Simulation summary

- La2Zr2O7 pyrochlore: r2SCAN meta-GGA elastic constant (C11) 282 GPa, elastic constant (C12) 114 GPa, elastic constant (C44) 93.1 GPa
- Ba2Bi4Sb (I4/mmm): r2SCAN+rVV10 elastic constant (C11) 79.3 GPa, elastic constant (C12) 19.6 GPa, elastic constant (C13) 27.3 GPa, elastic constant (C33) 56.1 GPa, elastic constant (C44) 17.4 GPa, elastic constant (C66) 7.3 GPa
- monoclinic LaYSc3 (C2/m, #12): r2SCAN meta-GGA elastic constant (C46) -12.6 GPa
- monoclinic SrB2Se4 (Cc, #9): r2SCAN meta-GGA elastic constant (C44) 25.1 GPa, elastic constant (C55) 18.6 GPa, elastic constant (C66) 13.0 GPa, elastic constant (C15) -2.9 GPa, elastic constant (C25) -2.1 GPa, elastic constant (C35) -17.6 GPa
- MgSiAsP (Cc): r2SCAN meta-GGA elastic constant (C46) -0.9 GPa
- MnGa2S4 (I-42m): r2SCAN meta-GGA elastic constant (C11) 73.6 GPa, elastic constant (C12) 52.7 GPa, elastic constant (C13) 29.7 GPa, elastic constant (C33) 63.0 GPa, elastic constant (C44) 26.4 GPa, elastic constant (C66) 53.1 GPa
- orthorhombic Ba5P2OS (Cmc21, #36): r2SCAN+rVV10 elastic constant (C11) 76.3 GPa, elastic constant (C12) 31.5 GPa, elastic constant (C13) 27.6 GPa, elastic constant (C22) 46.2 GPa, elastic constant (C23) 28.8 GPa, elastic constant (C33) 37.7 GPa
- orthorhombic TaV5Mn6 (Cmmm, #65): r2SCAN meta-GGA elastic constant (C11) 191 GPa, elastic constant (C12) 34.9 GPa, elastic constant (C13) 46.8 GPa, elastic constant (C22) 190 GPa, elastic constant (C23) 46.1 GPa, elastic constant (C33) 187 GPa
- tetragonal Ca2Ag5Ga2 (P4/mmm, #123): r2SCAN meta-GGA elastic constant (C11) 70.8 GPa, elastic constant (C12) 58.2 GPa, elastic constant (C13) 61.5 GPa, elastic constant (C33) 73.1 GPa, elastic constant (C44) 19.5 GPa, elastic constant (C66) 15.3 GPa
- orthorhombic Ti3CSb (Cmcm, #63): r2SCAN meta-GGA elastic constant (C11) 229 GPa, elastic constant (C12) 118 GPa, elastic constant (C13) 101 GPa, elastic constant (C22) 150 GPa, elastic constant (C23) 111 GPa, elastic constant (C33) 305 GPa
- BaGeTe2 (C2/c): r2SCAN+rVV10 elastic constant (C11) 31.6 GPa, elastic constant (C12) 28.3 GPa, elastic constant (C13) 6.5 GPa, elastic constant (C22) 38.4 GPa, elastic constant (C23) 7.5 GPa, elastic constant (C33) 84.8 GPa
- Hf2VS4 (C2/m): r2SCAN meta-GGA elastic constant (C44) 50.5 GPa, elastic constant (C55) 38.4 GPa, elastic constant (C66) 77.8 GPa, elastic constant (C15) -10.6 GPa, elastic constant (C25) -1.8 GPa, elastic constant (C35) 2.6 GPa
- Ba3Ir4Zn4 (I-43m): r2SCAN meta-GGA elastic constant (C11) 128 GPa, elastic constant (C12) 59.4 GPa, elastic constant (C44) 47.0 GPa
- monoclinic Sr3Ga2 (C2/c, #15): r2SCAN meta-GGA elastic constant (C46) 3.5 GPa
- trigonal Ag2NiO3 (P-3m1, #164): r2SCAN+U elastic constant (C11) 213 GPa, elastic constant (C12) 115 GPa, elastic constant (C13) 140 GPa, elastic constant (C33) 224 GPa, elastic constant (C44) 10.7 GPa, elastic constant (C14) 7.6 GPa
- rhombohedral CaSc2Pd4Zn (R-3m, #166): r2SCAN meta-GGA elastic constant (C11) 145 GPa, elastic constant (C12) 81.4 GPa, elastic constant (C13) 51.7 GPa, elastic constant (C33) 53.6 GPa, elastic constant (C44) 23.1 GPa, elastic constant (C14) -5.1 GPa